Calculated properties

Q: What does rev-vdW-DF2 give for the CHCHCHCHC + O → CHCCHCHC + OH reaction with all species adsorbed on Ru(10-11)?
A: The C-H bond length in the transition state (breaking bond) is 1.46 Å, the H–O distance in the transition state, forming bond is 1.40 Å, the abs(ν_imag) at the TS, rigid slab is 1608 cm-1, the transition-state net Bader charge of the adsorbate is -1.74 e and the ΔZPE‡ (forward) is -0.18 eV.

Task: estimate the rev-vdW-DF2 result for CH3CHCH(ads) → CH3CCH(ads) + H(ads) on the Ni(111) surface.
Answer: C-H bond length in the transition state (breaking bond) 1.28 Å, abs(ν_imag) at the TS, rigid slab 126 cm-1, transition-state net Bader charge of the adsorbate -0.49 e and ΔZPE‡ (forward) -0.10 eV

Q: What does rev-vdW-DF2 give for the reaction CH3CN* + O* → CH2CN* + OH* on Mo(110)?
A: The C-H bond length in the transition state (breaking bond) is 1.55 Å, the H–O distance in the transition state, forming bond is 1.14 Å, the abs(ν_imag) at the TS, rigid slab is 954 cm-1, the transition-state net Bader charge of the adsorbate is -2.09 e and the ΔZPE‡ (forward) is -0.16 eV.

Q: What does rev-vdW-DF2 give for CH3CH2CH3* → CH3CHCH3* + H* on the Si/Ti-terminated C54-TiSi2(131) surface (lattice parameters a < b < c)?
A: The C-H bond length in the transition state (breaking bond) is 1.73 Å, the abs(ν_imag) at the TS, rigid slab is 421 cm-1, the transition-state net Bader charge of the adsorbate is -0.66 e and the ΔZPE‡ (forward) is -0.20 eV.

Q: What does rev-vdW-DF2 give for the reaction Ir(MeCp)* + O* → Ir(cyclo[C(CH2)CHCHCHCH])* + OH* on Ir(211)?
A: The C-H bond length in the transition state (breaking bond) is 1.42 Å, the H–O distance in the transition state, forming bond is 1.17 Å, the abs(ν_imag) at the TS, rigid slab is 1170 cm-1, the transition-state net Bader charge of the adsorbate is -0.33 e and the ΔZPE‡ (forward) is -0.14 eV.

Task: estimate the rev-vdW-DF2 result for the reaction CH2CH* → CH2C* + H* on W(110).
Answer: C-H bond length in the transition state (breaking bond) 1.68 Å, abs(ν_imag) at the TS, rigid slab 823 cm-1, transition-state net Bader charge of the adsorbate -1.09 e and ΔZPE‡ (forward) -0.09 eV

Q: What does rev-vdW-DF2 give for the reaction Co(Me-amd)2* → Co(CH3NC(CH3)NCH2)(Me-amd)* + H* on Co/Si-terminated CoSi(100) (Me-amd: N,N'-dimethylacetamidinate) (remark: the barrier may be too low, as DFT didn't follow the whole path)?
A: The C-H bond length in the transition state (breaking bond) is 1.59 Å, the abs(ν_imag) at the TS, rigid slab is 827 cm-1, the transition-state net Bader charge of the adsorbate is -1.25 e and the ΔZPE‡ (forward) is -0.14 eV.

Task: estimate the rev-vdW-DF2 result for the reaction RhCp(CO)2* + O* → Rh(cyclo[CCHCHCHCH])(CO)2* + OH* on Rh(211) (remark: the barrier may be far too high, as the path may not begin at the reactant's lowest pose).
Answer: C-H bond length in the transition state (breaking bond) 1.47 Å, H–O distance in the transition state, forming bond 1.26 Å, abs(ν_imag) at the TS, rigid slab 1655 cm-1, transition-state net Bader charge of the adsorbate -1.15 e and ΔZPE‡ (forward) -0.21 eV